Relaxed structures from a DFT study of the reaction O-H* + AlCl3 → O-AlCl2* + HCl (first ligand exchange) on hydroxylated β-Ga2O3(010), with 5.8 terminal OH and 5.8 bridging OH per nm²

They can include metastable forms and reference structures, such as a clean host or a free molecule. Learned potentials proposed many of the starting structures, and made any amorphous part.

A slab (AlCl3Ga48H32O88), relaxed in r2SCAN+rVV10 with the first 64 atoms held:
172
Lattice="11.595 0 0 -2.9132 11.8541 0 0 0 27.5" pbc="T T F"
H 0.086 2.013 6
H 5.876 2.017 6.003
H 3.481 5.823 6.08
H 9.279 5.826 6.08
H 0.776 6.104 6.14
H 6.575 6.106 6.142
H 3.143 9.469 6.338
H 8.938 9.467 6.337
O 2.661 6.245 6.365
O 8.458 6.245 6.366
O -0.102 5.953 6.536
O 5.697 5.956 6.537
O 2.764 10.25 6.752
O 8.56 10.249 6.751
O -0.211 1.915 6.909
O 5.583 1.913 6.912
H -0.789 7.461 7.334
H 5.008 7.463 7.335
H 4.661 0.448 7.402
H 10.461 0.448 7.402
H -1.98 11.414 7.382
H 3.818 11.414 7.382
H 4.384 3.201 7.571
H 10.173 3.206 7.567
Ga 0.117 4.928 8.009
Ga 5.914 4.929 8.009
Ga 2.827 6.977 7.999
Ga 8.624 6.977 8
O 1.466 0.061 8.066
O 7.263 0.061 8.067
O -1.32 7.886 8.054
O 4.477 7.888 8.054
O 1.3 11.826 8.139
O 7.098 11.827 8.137
O 1.547 3.789 8.156
O 7.344 3.789 8.156
O 4.306 3.982 8.152
O 10.102 3.982 8.155
O 1.374 8.075 8.207
O 7.172 8.075 8.207
Ga 1.709 9.922 8.244
Ga 7.506 9.922 8.243
Ga 1.116 1.959 8.26
Ga 6.912 1.959 8.261
Ga 2.921 4.041 9.534
Ga 8.717 4.042 9.535
Ga 4.236 1.048 9.645
Ga 10.034 1.049 9.644
O 2.686 2.036 9.598
O 8.483 2.036 9.598
O 0.06 5.902 9.586
O 5.857 5.903 9.587
O 2.857 5.961 9.554
O 8.654 5.961 9.555
Ga -0.029 7.827 9.558
Ga 5.768 7.827 9.558
O 0.17 9.835 9.603
O 5.967 9.835 9.604
Ga -1.381 10.825 9.586
Ga 4.416 10.825 9.586
O 2.834 9.941 9.747
O 8.632 9.941 9.747
O 0.026 1.931 9.768
O 5.823 1.93 9.769
O 4.152 3.988 11.045
O 1.539 3.855 11.12
O 7.334 3.856 11.135
O 9.938 3.976 11.061
Ga -0.047 4.837 11.069
Ga 5.763 4.855 11.092
Ga 2.899 7.002 11.07
Ga 8.707 7.014 11.063
O -1.277 7.882 11.054
O 4.509 7.877 11.055
O 1.336 8.012 11.142
O 7.129 8.009 11.134
O 4.276 0.043 11.185
O 10.069 0.046 11.185
Ga 1.326 1.87 11.215
Ga 7.12 1.875 11.217
Ga 1.555 9.988 11.215
Ga 7.347 9.989 11.208
O -1.403 11.815 11.153
O 4.394 11.814 11.157
Ga 2.964 4.049 12.537
O 2.762 2.062 12.641
Ga 8.759 4.056 12.585
O 0.061 5.891 12.575
O 5.839 5.897 12.616
O 2.839 5.974 12.596
O 8.626 5.972 12.574
Ga -0.096 7.811 12.59
Ga 5.682 7.81 12.572
O 0.104 9.802 12.642
O 5.897 9.788 12.638
Ga 4.341 1.073 12.717
Ga 10.135 1.079 12.718
O 0.147 1.946 12.72
O 5.956 1.929 12.736
O 8.555 2.066 12.653
O 8.517 9.931 12.737
Ga -1.468 10.807 12.704
Ga 4.327 10.805 12.708
O 2.716 9.928 12.755
O 4.245 4.001 13.991
O 1.578 3.884 14.142
O 10.01 4.037 14.057
Ga 0.017 4.877 14.09
Ga 2.862 6.977 14.137
Ga 8.688 6.951 14.119
O -1.321 7.816 14.066
O 4.462 7.825 14.125
O 7.123 7.942 14.134
O 10.062 0.048 14.235
O 4.272 0.052 14.246
Ga 1.365 1.892 14.241
Ga 7.212 1.887 14.23
O 7.392 3.926 14.177
Ga 5.831 4.892 14.162
O 1.302 7.957 14.187
Ga 1.429 9.972 14.227
Ga 7.256 9.994 14.212
O -1.459 11.842 14.238
O 4.355 11.814 14.251
Ga 3.128 3.976 15.45
Ga 5.79 7.808 15.509
O 0.009 9.745 15.53
O 5.824 9.697 15.514
O 0 1.974 15.643
O 5.824 2.013 15.614
O 8.564 2.149 15.603
O 2.756 2.152 15.615
Ga 8.886 4.016 15.61
Ga -0.218 7.866 15.648
O 0.121 5.895 15.656
O 2.755 5.864 15.664
O 5.606 5.891 15.705
O 8.593 5.927 15.66
O 8.522 9.919 15.743
Ga 9.987 1.029 15.815
Ga 4.22 1.067 15.795
O 2.695 9.938 15.827
Ga -1.427 10.83 15.794
Ga 4.395 10.785 15.801
H 1.835 5.972 15.996
H -0.096 2.773 16.199
H -0.412 5.371 16.327
H 6.222 2.313 16.446
H 9.122 6.449 16.352
H 7.983 10.356 16.454
H 2.186 10.539 16.452
O 10.342 4.064 16.846
H 1.948 8.605 16.866
O 4.262 3.999 16.997
O -1.488 7.55 16.989
O 1.337 7.874 17.098
H 9.523 8.293 17.176
O 4.45 0.019 17.256
O 7.328 11.819 17.252
Al 5.462 5.367 17.417
O -1.197 11.571 17.416
O 4.583 11.63 17.377
H 0.652 11.711 17.639
H 0.908 0.127 17.746
Cl 6.414 7.659 17.697
H 6.469 11.666 17.683
H 6.652 0.033 17.766
H 3.822 3.719 17.808
Cl 7.233 4.084 17.787
H 10.07 4.125 17.766
H 0.934 8.075 17.951
Cl 4.404 5.725 19.275

A slab (AlCl3Ga48H32O88), relaxed in r2SCAN+rVV10 with the first 64 atoms held:
172
Lattice="11.595 0 0 -2.9132 11.8541 0 0 0 27.5" pbc="T T F"
H 0.086 2.013 6
H 5.876 2.017 6.003
H 3.481 5.823 6.08
H 9.279 5.826 6.08
H 0.776 6.104 6.14
H 6.575 6.106 6.142
H 3.143 9.469 6.338
H 8.938 9.467 6.337
O 2.661 6.245 6.366
O 8.458 6.245 6.366
O -0.102 5.953 6.536
O 5.697 5.956 6.538
O 2.764 10.25 6.752
O 8.56 10.249 6.75
O -0.211 1.915 6.909
O 5.583 1.913 6.912
H -0.789 7.461 7.334
H 5.008 7.463 7.335
H 4.661 0.448 7.402
H 10.461 0.448 7.402
H -1.98 11.414 7.382
H 3.818 11.414 7.382
H 4.384 3.201 7.571
H 10.173 3.206 7.567
Ga 0.117 4.928 8.009
Ga 5.914 4.929 8.009
Ga 2.827 6.977 7.999
Ga 8.624 6.977 8
O 1.466 0.061 8.066
O 7.262 0.062 8.067
O -1.32 7.886 8.054
O 4.476 7.888 8.054
O 1.3 11.826 8.138
O 7.098 11.827 8.137
O 1.547 3.789 8.156
O 7.344 3.789 8.156
O 4.306 3.982 8.152
O 10.102 3.982 8.155
O 1.374 8.075 8.206
O 7.172 8.075 8.206
Ga 1.709 9.922 8.244
Ga 7.506 9.922 8.244
Ga 1.116 1.959 8.26
Ga 6.912 1.959 8.261
Ga 2.921 4.041 9.534
Ga 8.717 4.042 9.535
Ga 4.236 1.048 9.644
Ga 10.034 1.049 9.644
O 2.686 2.036 9.598
O 8.483 2.036 9.598
O 0.06 5.902 9.586
O 5.857 5.903 9.587
O 2.857 5.961 9.554
O 8.654 5.961 9.554
Ga -0.03 7.827 9.558
Ga 5.768 7.827 9.558
O 0.17 9.834 9.603
O 5.967 9.835 9.604
Ga -1.381 10.825 9.586
Ga 4.416 10.825 9.586
O 2.834 9.941 9.747
O 8.632 9.941 9.747
O 0.026 1.931 9.768
O 5.823 1.93 9.769
O 9.948 3.975 11.046
O -1.292 7.884 11.035
O 4.506 7.875 11.048
O 7.337 3.848 11.132
O 1.541 3.853 11.141
O 4.148 3.993 11.057
Ga -0.038 4.841 11.077
Ga 5.763 4.852 11.088
Ga 2.895 7.001 11.074
Ga 8.697 7.01 11.063
O 1.328 8.015 11.132
O 7.123 8.009 11.145
O 10.072 0.04 11.182
O 4.272 0.05 11.186
Ga 1.329 1.877 11.226
Ga 7.128 1.873 11.213
Ga 1.543 9.994 11.202
Ga 7.347 9.984 11.21
O -1.405 11.819 11.157
O 4.4 11.815 11.151
Ga 8.783 4.04 12.563
Ga 2.982 4.06 12.58
O 0.048 5.901 12.58
O 5.845 5.893 12.611
O 2.817 5.979 12.605
O 8.606 5.957 12.569
Ga -0.123 7.816 12.557
Ga 5.664 7.806 12.58
O 0.084 9.811 12.642
Ga 4.345 1.076 12.722
Ga 10.159 1.057 12.718
O 5.969 1.92 12.738
O 8.58 2.046 12.65
O 2.77 2.072 12.659
O 5.897 9.787 12.66
O 2.708 9.937 12.727
O 8.51 9.931 12.729
Ga -1.485 10.823 12.718
Ga 4.325 10.797 12.689
O 0.173 1.922 12.755
O 4.261 4.004 14.021
O 10.087 4.019 13.997
O -1.433 7.843 13.995
O 4.396 7.884 14.046
O 7.443 3.899 14.148
Ga 0.069 4.925 14.128
Ga 5.864 4.855 14.137
Ga 8.589 6.934 14.111
Ga 2.803 7.001 14.14
O 1.225 7.957 14.129
O 4.283 0.044 14.243
O 10.108 0.001 14.236
Ga 7.217 1.89 14.23
O 1.608 3.913 14.212
O 7.05 7.948 14.207
Ga 7.268 9.934 14.231
Ga 1.428 9.968 14.198
O 4.395 11.807 14.24
Ga 1.426 1.913 14.27
O -1.43 11.845 14.266
Ga 9 3.979 15.525
Ga -0.335 7.888 15.503
O 5.859 2.028 15.629
O 8.609 2.136 15.595
O 2.815 2.16 15.629
Ga 3.197 4.012 15.572
O 2.816 5.927 15.65
O 5.853 5.925 15.644
O 8.603 5.863 15.64
O 0.054 6.019 15.648
Ga 5.499 7.827 15.572
O 0.07 9.712 15.59
O 0.06 1.919 15.73
O 5.872 9.711 15.654
O 2.739 9.842 15.677
O 8.617 9.918 15.671
Ga 4.362 10.75 15.748
Ga 10.047 1.017 15.759
Ga 4.263 1.057 15.801
Ga -1.356 10.854 15.832
H -0.091 2.761 16.22
H 8.752 9.097 16.192
H -0.4 5.485 16.359
H 5.376 5.452 16.383
H 3.274 6.383 16.399
H 9.052 6.369 16.36
H 2.201 10.193 16.42
H 6.288 2.175 16.507
O 10.365 4.114 16.792
O -1.683 7.825 16.832
H 6.669 10.848 16.921
O 4.273 4.317 17.028
O 4.437 7.593 17.044
O 6.78 11.779 17.203
O 4.518 0.003 17.251
O -1.114 11.602 17.439
O 4.255 11.628 17.358
H 4.532 3.601 17.614
H 3.313 11.776 17.611
H 1.142 0.4 17.704
H 10.205 3.676 17.653
H -1.443 8.018 17.744
H 4.397 8.277 17.717
H 0.747 11.733 17.699
Al 8.461 0.666 18.452
Cl 7.033 2.438 18.453
Cl 10.206 2.02 18.975
Cl 5.397 11.213 20.122

A slab (Ga48H32O88), relaxed in r2SCAN+rVV10 with the first 64 atoms held:
168
Lattice="11.595 0 0 -2.9132 11.8541 0 0 0 27.5" pbc="T T F"
H 0.086 2.013 6
H 5.876 2.017 6.003
H 3.481 5.823 6.08
H 9.279 5.826 6.08
H 0.776 6.104 6.14
H 6.575 6.106 6.142
H 3.143 9.469 6.338
H 8.938 9.467 6.337
O 2.661 6.245 6.366
O 8.458 6.245 6.366
O -0.102 5.953 6.536
O 5.697 5.956 6.538
O 2.764 10.25 6.752
O 8.56 10.249 6.75
O -0.211 1.915 6.909
O 5.583 1.913 6.912
H -0.789 7.461 7.334
H 5.008 7.463 7.335
H 4.661 0.448 7.402
H 10.461 0.448 7.402
H -1.98 11.414 7.382
H 3.818 11.414 7.382
H 4.384 3.201 7.571
H 10.173 3.206 7.567
Ga 0.117 4.928 8.009
Ga 5.914 4.929 8.009
Ga 2.827 6.977 7.999
Ga 8.624 6.977 8
O 1.466 0.061 8.066
O 7.262 0.062 8.067
O -1.32 7.886 8.054
O 4.476 7.888 8.054
O 1.3 11.826 8.138
O 7.098 11.827 8.137
O 1.547 3.789 8.156
O 7.344 3.789 8.156
O 4.306 3.982 8.152
O 10.102 3.982 8.155
O 1.374 8.075 8.206
O 7.172 8.075 8.206
Ga 1.709 9.922 8.244
Ga 7.506 9.922 8.244
Ga 1.116 1.959 8.26
Ga 6.912 1.959 8.261
Ga 2.921 4.041 9.534
Ga 8.717 4.042 9.535
Ga 4.236 1.048 9.644
Ga 10.034 1.049 9.644
O 2.686 2.036 9.598
O 8.483 2.036 9.598
O 0.06 5.902 9.586
O 5.857 5.903 9.587
O 2.857 5.961 9.554
O 8.654 5.961 9.554
Ga -0.03 7.827 9.558
Ga 5.768 7.827 9.558
O 0.17 9.834 9.603
O 5.967 9.835 9.604
Ga -1.381 10.825 9.586
Ga 4.416 10.825 9.586
O 2.834 9.941 9.747
O 8.632 9.941 9.747
O 0.026 1.931 9.768
O 5.823 1.93 9.769
O 4.152 3.981 11.048
O 9.949 3.978 11.046
O -1.294 7.881 11.039
O 4.505 7.876 11.042
O 7.341 3.844 11.134
O 1.544 3.851 11.134
Ga -0.035 4.838 11.068
Ga 5.766 4.838 11.069
Ga 2.897 7.002 11.075
Ga 8.695 7.002 11.074
O 1.33 8.015 11.139
O 7.128 8.012 11.14
O 4.272 0.049 11.188
O 10.076 0.049 11.19
Ga 1.328 1.873 11.217
Ga 7.128 1.864 11.221
Ga 1.552 9.993 11.212
Ga 7.343 9.991 11.214
O -1.401 11.819 11.151
O 4.397 11.81 11.16
Ga 2.988 4.049 12.562
Ga 8.786 4.038 12.56
O 0.05 5.905 12.567
O 5.848 5.896 12.575
O 2.813 5.965 12.598
O 8.612 5.955 12.59
Ga -0.127 7.821 12.564
Ga 5.671 7.815 12.568
O 5.891 9.795 12.647
Ga 4.354 1.068 12.729
Ga 10.153 1.056 12.742
O 0.166 1.934 12.735
O 5.973 1.92 12.743
O 2.776 2.067 12.661
O 8.578 2.055 12.66
O 0.089 9.802 12.651
O 2.706 9.939 12.743
O 8.505 9.941 12.746
Ga -1.48 10.813 12.698
Ga 4.322 10.808 12.72
O 4.287 4.003 14.008
O 10.097 4.009 13.999
O -1.42 7.843 14.014
O 4.387 7.844 14.023
Ga 0.083 4.905 14.089
Ga 5.882 4.879 14.091
Ga 8.594 6.947 14.138
Ga 2.798 6.967 14.143
Ga 1.402 1.915 14.242
O 1.638 3.917 14.177
O 7.442 3.899 14.172
O 1.236 7.947 14.163
O 7.046 7.943 14.166
Ga 1.446 9.958 14.232
Ga 7.248 9.952 14.24
O -1.443 11.847 14.234
O 4.259 0.034 14.25
O 10.068 0.026 14.266
Ga 7.224 1.88 14.257
O 4.364 11.819 14.267
Ga 3.209 3.997 15.524
Ga 9.009 3.982 15.509
Ga -0.314 7.855 15.528
Ga 5.503 7.855 15.535
O 0.025 1.997 15.65
O 5.817 1.992 15.617
O 8.6 2.148 15.636
O 5.904 5.948 15.605
O 0.109 5.962 15.616
O 0.031 9.7 15.602
O 5.845 9.701 15.583
O 2.769 2.156 15.656
O 2.857 5.895 15.681
O 8.655 5.873 15.672
O 2.747 9.863 15.711
Ga 4.23 1.032 15.808
Ga 10.021 1.001 15.85
O 8.565 9.874 15.757
Ga -1.407 10.824 15.773
Ga 4.399 10.808 15.839
H 5.802 2.731 16.249
H -0.112 2.822 16.162
H -0.346 5.475 16.342
H 5.451 5.468 16.337
H 3.387 6.402 16.365
H 9.194 6.383 16.352
H 8.015 10.343 16.446
H 2.221 10.239 16.45
O 4.517 4.041 16.884
O 10.343 4.045 16.856
O -1.389 7.516 17.008
O 4.461 7.513 17.029
H 1.605 0.888 17.056
O 4.432 0.015 17.285
H -1.879 8.28 17.325
O -1.309 11.806 17.302
O 7.397 11.768 17.26
O 4.418 11.587 17.437
H 4.133 8.29 17.49
H 11.188 0.109 17.626
H 6.44 0.033 17.662
H 0.638 11.693 17.657
H 10.056 3.944 17.768
H 4.21 4.08 17.793

A slab (AlCl2Ga48H31O88), relaxed in r2SCAN+rVV10 with the first 64 atoms held:
170
Lattice="11.595 0 0 -2.9132 11.8541 0 0 0 27.5" pbc="T T F"
H 0.086 2.013 6
H 5.876 2.017 6.003
H 3.481 5.823 6.08
H 9.279 5.826 6.08
H 0.776 6.104 6.14
H 6.575 6.106 6.142
H 3.143 9.469 6.338
H 8.938 9.467 6.337
O 2.661 6.245 6.365
O 8.458 6.245 6.366
O -0.102 5.953 6.536
O 5.697 5.956 6.537
O 2.764 10.25 6.752
O 8.56 10.249 6.751
O -0.211 1.915 6.909
O 5.583 1.913 6.912
H -0.789 7.461 7.334
H 5.008 7.463 7.335
H 4.661 0.448 7.402
H 10.461 0.448 7.402
H -1.98 11.414 7.382
H 3.818 11.414 7.382
H 4.384 3.201 7.571
H 10.173 3.206 7.567
Ga 0.117 4.928 8.009
Ga 5.914 4.929 8.009
Ga 2.827 6.977 7.999
Ga 8.624 6.977 8
O 1.466 0.061 8.066
O 7.263 0.061 8.067
O -1.32 7.886 8.054
O 4.477 7.888 8.054
O 1.3 11.826 8.139
O 7.098 11.827 8.137
O 1.547 3.789 8.156
O 7.344 3.789 8.156
O 4.306 3.982 8.152
O 10.102 3.982 8.155
O 1.374 8.075 8.207
O 7.172 8.075 8.207
Ga 1.709 9.922 8.244
Ga 7.506 9.922 8.243
Ga 1.116 1.959 8.26
Ga 6.912 1.959 8.261
Ga 2.921 4.041 9.534
Ga 8.717 4.042 9.535
Ga 4.236 1.048 9.645
Ga 10.034 1.049 9.644
O 2.686 2.036 9.598
O 8.483 2.036 9.598
O 0.06 5.902 9.586
O 5.857 5.903 9.587
O 2.857 5.961 9.554
O 8.654 5.961 9.555
Ga -0.029 7.827 9.558
Ga 5.768 7.827 9.558
O 0.17 9.835 9.603
O 5.967 9.835 9.604
Ga -1.381 10.825 9.586
Ga 4.416 10.825 9.586
O 2.834 9.941 9.747
O 8.632 9.941 9.747
O 0.026 1.931 9.768
O 5.823 1.93 9.769
O 4.152 3.984 11.049
O -1.289 7.885 11.038
O 4.505 7.88 11.042
O 7.338 3.849 11.134
O 1.538 3.852 11.135
O 9.941 3.979 11.063
Ga -0.045 4.843 11.078
Ga 5.768 4.846 11.084
Ga 2.895 7.008 11.058
Ga 8.701 7.006 11.065
O 1.329 8.016 11.136
O 7.128 8.01 11.133
O 10.074 0.046 11.185
O 4.273 0.053 11.191
Ga 1.323 1.873 11.223
Ga 7.127 1.873 11.218
Ga 1.547 9.998 11.21
Ga 7.348 9.993 11.211
O -1.403 11.82 11.155
O 4.394 11.813 11.156
O 8.57 2.049 12.649
Ga 2.978 4.049 12.55
Ga 8.778 4.044 12.598
O 0.039 5.9 12.585
O 5.833 5.892 12.601
O 2.811 5.97 12.579
O 8.616 5.967 12.578
Ga -0.122 7.825 12.563
Ga 5.684 7.808 12.552
O 0.095 9.819 12.64
O 5.893 9.789 12.645
Ga 4.347 1.073 12.731
Ga 10.148 1.061 12.73
O 0.164 1.929 12.746
O 5.968 1.92 12.746
O 2.769 2.07 12.668
O 2.708 9.934 12.742
O 8.511 9.94 12.739
Ga -1.478 10.821 12.712
Ga 4.324 10.802 12.706
O 4.255 4.025 14.017
O -1.406 7.887 14.008
O 4.401 7.855 14.041
O 10.026 4.027 14.071
Ga 0.019 4.894 14.115
Ga 5.871 4.871 14.139
Ga 2.794 7.017 14.079
Ga 8.63 6.962 14.112
O 7.069 7.948 14.136
O 1.234 7.969 14.139
O 10.07 0.018 14.242
Ga 7.233 1.875 14.234
O 1.594 3.91 14.184
O 7.43 3.907 14.155
Ga 1.438 9.977 14.224
Ga 7.255 9.961 14.231
O 4.28 0.052 14.264
Ga 1.393 1.897 14.272
O -1.426 11.837 14.264
O 4.369 11.794 14.263
Ga 3.122 4.015 15.475
Ga 5.604 7.796 15.468
Ga -0.31 7.872 15.534
O 5.831 2.043 15.621
O 8.588 2.123 15.592
Ga 8.888 4.012 15.637
O 2.792 5.926 15.596
O 0.093 5.983 15.616
O 5.849 9.647 15.602
O 0.056 9.715 15.588
O 0.031 1.956 15.668
O 2.806 2.184 15.655
O 5.833 5.895 15.654
O 8.669 5.962 15.662
O 2.754 9.83 15.72
O 8.545 9.907 15.742
Ga 10.014 1.014 15.81
Ga 4.249 1.052 15.825
Ga -1.398 10.813 15.814
Ga 4.398 10.758 15.805
H -0.117 2.781 16.183
H -0.38 5.484 16.33
H 6.268 2.307 16.446
H 3.105 6.372 16.395
H 9.175 6.47 16.36
H 2.227 10.2 16.46
H 8.007 10.332 16.458
O 10.387 4.038 16.822
O -1.342 7.565 17.04
O 4.128 4.307 17.109
O 4.857 7.336 17.206
O 4.491 0.053 17.305
O 7.308 11.808 17.259
Al 5.468 5.539 17.397
O 4.525 11.538 17.418
O -1.194 11.565 17.432
H -1.682 8.344 17.488
Cl 7.27 4.093 17.598
H 0.914 0.152 17.729
H 0.704 11.74 17.702
H 6.442 11.676 17.681
H 10.138 4.029 17.752
H 3.659 11.807 17.754
H 3.906 3.777 17.882
H 4.777 7.912 17.973
Cl 5.279 5.698 19.564

A slab (AlCl2Ga48H31O88), relaxed in r2SCAN+rVV10 with the first 64 atoms held:
170
Lattice="11.595 0 0 -2.9132 11.8541 0 0 0 27.5" pbc="T T F"
H 0.086 2.013 6
H 5.876 2.017 6.003
H 3.481 5.823 6.08
H 9.279 5.826 6.08
H 0.776 6.104 6.14
H 6.575 6.106 6.142
H 3.143 9.469 6.338
H 8.938 9.467 6.337
O 2.661 6.245 6.366
O 8.458 6.245 6.366
O -0.102 5.953 6.536
O 5.697 5.956 6.538
O 2.764 10.25 6.752
O 8.56 10.249 6.75
O -0.211 1.915 6.909
O 5.583 1.913 6.912
H -0.789 7.461 7.334
H 5.008 7.463 7.335
H 4.661 0.448 7.402
H 10.461 0.448 7.402
H -1.98 11.414 7.382
H 3.818 11.414 7.382
H 4.384 3.201 7.571
H 10.173 3.206 7.567
Ga 0.117 4.928 8.009
Ga 5.914 4.929 8.009
Ga 2.827 6.977 7.999
Ga 8.624 6.977 8
O 1.466 0.061 8.066
O 7.262 0.062 8.067
O -1.32 7.886 8.054
O 4.476 7.888 8.054
O 1.3 11.826 8.138
O 7.098 11.827 8.137
O 1.547 3.789 8.156
O 7.344 3.789 8.156
O 4.306 3.982 8.152
O 10.102 3.982 8.155
O 1.374 8.075 8.206
O 7.172 8.075 8.206
Ga 1.709 9.922 8.244
Ga 7.506 9.922 8.244
Ga 1.116 1.959 8.26
Ga 6.912 1.959 8.261
Ga 2.921 4.041 9.534
Ga 8.717 4.042 9.535
Ga 4.236 1.048 9.644
Ga 10.034 1.049 9.644
O 2.686 2.036 9.598
O 8.483 2.036 9.598
O 0.06 5.902 9.586
O 5.857 5.903 9.587
O 2.857 5.961 9.554
O 8.654 5.961 9.554
Ga -0.03 7.827 9.558
Ga 5.768 7.827 9.558
O 0.17 9.834 9.603
O 5.967 9.835 9.604
Ga -1.381 10.825 9.586
Ga 4.416 10.825 9.586
O 2.834 9.941 9.747
O 8.632 9.941 9.747
O 0.026 1.931 9.768
O 5.823 1.93 9.769
O 4.149 3.984 11.046
O -1.285 7.884 11.042
O 4.507 7.882 11.049
O 7.336 3.85 11.134
O 1.537 3.853 11.129
O 9.939 3.977 11.064
Ga -0.047 4.838 11.07
Ga 5.764 4.846 11.081
Ga 2.9 7.005 11.065
Ga 8.701 7.011 11.061
O 1.333 8.015 11.138
O 7.128 8.011 11.135
O 10.073 0.045 11.185
O 4.276 0.051 11.191
Ga 1.325 1.869 11.222
Ga 7.125 1.874 11.219
Ga 1.552 9.997 11.213
Ga 7.348 9.99 11.212
O -1.403 11.814 11.156
O 4.394 11.814 11.156
Ga 2.965 4.05 12.544
Ga 8.768 4.047 12.597
O 0.046 5.895 12.579
O 5.834 5.894 12.595
O 2.822 5.975 12.589
O 8.618 5.968 12.571
Ga -0.104 7.818 12.561
Ga 5.678 7.808 12.567
O 0.103 9.808 12.648
O 5.895 9.789 12.645
Ga 4.347 1.075 12.73
Ga 10.146 1.065 12.726
O 0.159 1.934 12.739
O 5.967 1.925 12.746
O 2.765 2.063 12.653
O 8.569 2.055 12.652
O 2.715 9.929 12.745
O 8.514 9.934 12.741
Ga -1.472 10.813 12.711
Ga 4.328 10.806 12.708
O 4.244 4.009 13.992
O -1.381 7.857 14.011
O 10.011 4.048 14.079
Ga 0.019 4.871 14.091
Ga 5.854 4.864 14.126
Ga 2.834 6.992 14.121
Ga 8.638 6.961 14.102
O 4.424 7.848 14.085
O 7.082 7.945 14.141
O 10.073 0.03 14.242
Ga 7.231 1.881 14.239
O 1.584 3.89 14.165
O 7.423 3.915 14.16
O 1.258 7.952 14.17
Ga 1.454 9.977 14.231
Ga 7.254 9.974 14.228
O 4.283 0.053 14.261
Ga 1.393 1.893 14.263
O -1.431 11.835 14.257
O 4.371 11.805 14.259
Ga 3.152 4.003 15.472
Ga 5.675 7.792 15.502
Ga -0.292 7.887 15.529
O 5.831 2.042 15.62
O 8.586 2.141 15.604
O 2.798 2.173 15.635
Ga 8.873 4.026 15.646
O 0.151 5.947 15.642
O 5.703 5.865 15.63
O 0.055 9.726 15.581
O 5.852 9.669 15.576
O 0.024 1.964 15.658
O 2.732 5.906 15.655
O 8.65 5.977 15.661
O 2.757 9.849 15.728
O 8.551 9.902 15.735
Ga 10.009 1.021 15.814
Ga 4.247 1.054 15.825
Ga -1.4 10.823 15.814
Ga 4.404 10.766 15.803
H 1.776 5.955 15.909
H -0.099 2.782 16.184
H -0.377 5.432 16.326
H 6.243 2.339 16.447
H 9.156 6.476 16.362
H 2.233 10.23 16.467
H 8.013 10.314 16.456
O 10.392 4.088 16.818
O -1.299 7.543 17.036
O 4.207 4.2 17.056
O 4.49 0.045 17.298
O 7.316 11.818 17.261
Al 5.457 5.529 17.406
O 5.5 7.392 17.36
O -1.203 11.564 17.436
O 4.545 11.555 17.41
H -1.615 8.318 17.509
Cl 7.298 4.168 17.643
H 0.897 0.134 17.737
H 10.151 4.109 17.749
H 0.707 11.74 17.706
H 6.449 11.685 17.683
H 3.683 11.822 17.757
H 3.873 3.809 17.872
H 5.363 7.978 18.109
Cl 4.938 5.537 19.542
